Simulation summary

## ScInO3 (R-3)
PBEsol results
electron effective mass m*: 0.43 m₀

## SnHfCl$_{8}$ (P2, no. 3)
PBE+D3(BJ) results
remark: doubtful
electron effective mass m*: 3.11 m₀

## GaAlLa$_{2}$O$_{6}$ (R$\bar{3}$, no. 148)
PBE results
remark: doubtful
electron effective mass m*: 1.74 m₀

## Mo$_{2}$SSe$_{3}$ (Cm, no. 8), two-dimensional crystal, 1 layer
optB88-vdW results
electron effective mass m*: 0.57 m₀

## Al$_{2}$Ga$_{2}$InAs$_{5}$ (Cm, no. 8)
PBE results
electron effective mass m*: 0.04 m₀

## InAl$_{3}$P$_{2}$Sb$_{2}$ (Cm, no. 8)
mBJ results
electron effective mass m*: 0.29 m₀

## Zn$_{5}$CdTe$_{3}$Se$_{3}$ (Cm, no. 8)
LDA results
electron effective mass m*: 0.08 m₀

## MoWO$_{6}$ (Pmc2$_{1}$, no. 26)
rev-vdW-DF2 results
electron effective mass m*: 0.80 m₀

## Y4Sc2InGaN8 (Cm)
PBEsol results
electron effective mass m*: 0.31 m₀

## hexagonal GaVC2 (P63mc, #186)
WC results
electron effective mass m*: 0.64 m₀

## SnTiHf$_{2}$S$_{8}$ (Cm, no. 8)
r2SCAN results
electron effective mass m*: 0.56 m₀

## In$_{2}$AlScO$_{6}$ (Cm, no. 8)
SCAN results
electron effective mass m*: 0.32 m₀